Computed values

With PET-OMat-S (machine-learned potential), we obtain for Ti2TaWRu4 in P4/mmm an elastic tensor component C44 of 81.80 GPa, a ν (Hill average) of 0.415, an isotropic aggregate V_P of 4.923 km/s, a v_t (polycrystal) of 1.873 km/s and a Debye characteristic temperature from elastic data of 255.9 K.
Calculations on GaIn6As5Sb2 in R3m with PET-MAD-S 1.6 (machine-learned potential) yield an elastic tensor component C44 of 21.53 GPa, a ν (Hill average) of 0.302, an empirical-model Hv of 3.557 GPa, an isotropic aggregate V_P of 3.867 km/s, a v_t (polycrystal) of 2.060 km/s and a Debye characteristic temperature from elastic data of 222.0 K.
With EAM (force field), we obtain for Zr2NiCo3 in R-3m an elastic tensor component C44 of 58.80 GPa, a ν (Hill average) of 0.322, an isotropic aggregate V_P of 5.407 km/s, a v_t (polycrystal) of 2.768 km/s and a Debye characteristic temperature from elastic data of 385.1 K.
Calculations on InGaS2 in R3m with PET-MAD-S 1.6+D3(BJ) (machine-learned potential) yield an elastic tensor component C44 of 11.95 GPa.
Calculations on TaWCo6 in P-6m2 with PET-OMat-S (machine-learned potential) yield an elastic tensor component C44 of 109.0 GPa, a ν (Hill average) of 0.282, an isotropic aggregate V_P of 5.671 km/s, a v_t (polycrystal) of 3.124 km/s and a Debye characteristic temperature from elastic data of 455.9 K.
Calculations on GaTaC2 in R3m with MACE-MPA-0 (machine-learned potential) yield an elastic tensor component C44 of 46.89 GPa, a ν (Hill average) of 0.331, an isotropic aggregate V_P of 5.193 km/s, a v_t (polycrystal) of 2.609 km/s and a Debye characteristic temperature from elastic data of 366.4 K.
With PW91, we obtain for InAlAsSb in P3m1 (remark: doubtful) an elastic tensor component C44 of 20.44 GPa, a ν (Hill average) of 0.287, an empirical-model Hv of 3.691 GPa, an isotropic aggregate V_P of 4.190 km/s, a v_t (polycrystal) of 2.290 km/s and a Debye characteristic temperature from elastic data of 244.3 K.
With optB86b-vdW, we obtain for Pd (palladium) in Fm-3m an elastic tensor component C44 of 69.22 GPa. Experimentally, Pd (Fm-3m) has a C44 of 71.73 GPa (fcc, single crystal, 300 K, adiabatic).
Calculations on Co7NiSi8 in R3 with PET-OMat-S (machine-learned potential) yield an elastic tensor component C44 of 105.4 GPa, a ν (Hill average) of 0.283, an isotropic aggregate V_P of 7.445 km/s, a v_t (polycrystal) of 4.098 km/s and a Debye characteristic temperature from elastic data of 613.2 K.
Calculations on Ta2Hf2CN3 in P-6m2 with PET-OMAD-S (machine-learned potential) yield an elastic tensor component C44 of 187.2 GPa, a ν (Hill average) of 0.268, an isotropic aggregate V_P of 5.843 km/s, a v_t (polycrystal) of 3.288 km/s and a Debye characteristic temperature from elastic data of 486.4 K.
Calculations on KYS2 in R-3m with PET-MAD-S 1.6 (machine-learned potential) yield an elastic tensor component C44 of 29.39 GPa, a ν (Hill average) of 0.223, an isotropic aggregate V_P of 5.350 km/s, a v_t (polycrystal) of 3.193 km/s and a Debye characteristic temperature from elastic data of 355.6 K.
With PET-OMat-S (machine-learned potential), we obtain for TiCoNiSi6 in P3m1 an elastic tensor component C44 of 87.06 GPa.
With PET-OMat-S+D3(BJ) (machine-learned potential), we obtain for Y2Sc3N5 in R-3m an elastic tensor component C44 of 141.6 GPa, a ν (Hill average) of 0.196, an isotropic aggregate V_P of 8.487 km/s, a v_t (polycrystal) of 5.221 km/s and a Debye characteristic temperature from elastic data of 739.8 K.
With MACE-MPA-0 (machine-learned potential), we obtain for Y2Sc2AlN5 in R3m an elastic tensor component C44 of 118.9 GPa.
With PET-OMAD-S (machine-learned potential), we obtain for Y2InN3 in I4/mmm an elastic tensor component C44 of 102.6 GPa, a ν (Hill average) of 0.231, an isotropic aggregate V_P of 6.644 km/s, a v_t (polycrystal) of 3.929 km/s and a Debye characteristic temperature from elastic data of 540.4 K.
With PET-OMAD-S (machine-learned potential), we obtain for Ru2Nb3N5 in R-3m an elastic tensor component C44 of 131.0 GPa, a ν (Hill average) of 0.311, an isotropic aggregate V_P of 6.955 km/s, a v_t (polycrystal) of 3.644 km/s and a Debye characteristic temperature from elastic data of 561.5 K.
Calculations on In4PAsSb2 in I-4 with MACE-MPA-0 (machine-learned potential) yield an elastic tensor component C44 of 26.75 GPa, a ν (Hill average) of 0.323, an empirical-model Hv of 2.785 GPa, an isotropic aggregate V_P of 3.651 km/s, a v_t (polycrystal) of 1.867 km/s and a Debye characteristic temperature from elastic data of 196.7 K.
Calculations on InTaC2 in P63mc with PET-OMat-S+D3(BJ) (machine-learned potential) yield an elastic tensor component C44 of 31.51 GPa, a ν (Hill average) of 0.366, an isotropic aggregate V_P of 4.901 km/s, a v_t (polycrystal) of 2.251 km/s and a Debye characteristic temperature from elastic data of 304.4 K.
Calculations on InScSe3 in P6_3/mmc with SevenNet-0 (machine-learned potential) yield an elastic tensor component C44 of 16.97 GPa and a ν (Hill average) of 0.433.
Calculations on InGa2N3 in P3m1 with PET-OMat-S+D3(BJ) (machine-learned potential) yield an elastic tensor component C44 of 71.35 GPa, a ν (Hill average) of 0.268, an empirical-model Hv of 12.58 GPa, an isotropic aggregate V_P of 6.426 km/s, a v_t (polycrystal) of 3.619 km/s and a Debye characteristic temperature from elastic data of 511.2 K.
With Tersoff (force field), we obtain for ordered Ge0.1Si0.9 in I-4 an elastic tensor component C44 of 69.10 GPa, a ν (Hill average) of 0.267, an empirical-model Hv of 7.960 GPa, an isotropic aggregate V_P of 7.885 km/s, a v_t (polycrystal) of 4.447 km/s and a Debye characteristic temperature from elastic data of 540.2 K.
Calculations on GaAlSe3 in R-3 with PBEsol yield an elastic tensor component C44 of 19.27 GPa and an electronic DOS in a window of about ±0.2 eV centered on the Fermi energy of 0.010 states/eV per atom.
Calculations on CoNi2Pd in I-4m2 with PET-OMat-S (machine-learned potential) yield an elastic tensor component C44 of 106.8 GPa, a ν (Hill average) of 0.298, an isotropic aggregate V_P of 5.344 km/s, a v_t (polycrystal) of 2.869 km/s and a Debye characteristic temperature from elastic data of 416.4 K.
With LDA, we obtain for FeCo2Ni in P4/mmm an elastic tensor component C44 of 183.8 GPa, a largest atomic spin magnetic moment of 2.310 μ_B, a v_t (polycrystal) of 3.494 km/s and a Debye characteristic temperature from elastic data of 535.6 K.
With PET-OMAD-S (machine-learned potential), we obtain for ordered SnS0.75Te0.25 in R-3m an elastic tensor component C44 of 44.64 GPa, a ν (Hill average) of 0.308, an isotropic aggregate V_P of 3.836 km/s, a v_t (polycrystal) of 2.021 km/s and a Debye characteristic temperature from elastic data of 229.1 K.
With SevenNet-0 (machine-learned potential), we obtain for La4InSnSi4 in P4/m (fixed La4InSnGe4 cell) an elastic tensor component C44 of 26.39 GPa.
Calculations on ZnRh in Pm-3m with LDA yield an elastic tensor component C44 of 140.8 GPa, a ν (Hill average) of 0.310, an isotropic aggregate V_P of 5.684 km/s, a v_t (polycrystal) of 2.981 km/s and a Debye characteristic temperature from elastic data of 424.7 K.
Calculations on LaBiAl2O6 in P4/mmm with MACE-MPA-0 (machine-learned potential) yield an elastic tensor component C44 of 132.5 GPa.
With MACE-MPA-0 (machine-learned potential), we obtain for HfTa2C3 in P-3m1 an elastic tensor component C44 of 246.6 GPa, a ν (Hill average) of 0.235, an isotropic aggregate V_P of 6.886 km/s, a v_t (polycrystal) of 4.054 km/s and a Debye characteristic temperature from elastic data of 592.1 K.
With MACE-MPA-0 (machine-learned potential), we obtain for In3P2As in P3m1 an elastic tensor component C44 of 22.01 GPa, a ν (Hill average) of 0.322, an empirical-model Hv of 3.850 GPa, an isotropic aggregate V_P of 4.487 km/s, a v_t (polycrystal) of 2.300 km/s and a Debye characteristic temperature from elastic data of 253.7 K.
With PET-OMAD-S+D3(BJ) (machine-learned potential), we obtain for AlBNAs in P-6m2 an elastic tensor component C44 of 3.51 GPa and a ν (Hill average) of 0.306.
With MACE-MPA-0 (machine-learned potential), we obtain for LaBi2O4Cl in P4/mmm (fixed YBi2O4Cl cell) an elastic tensor component C44 of 9.02 GPa, a ν (Hill average) of 0.371, an isotropic aggregate V_P of 3.924 km/s, a v_t (polycrystal) of 1.775 km/s and a Debye characteristic temperature from elastic data of 230.1 K.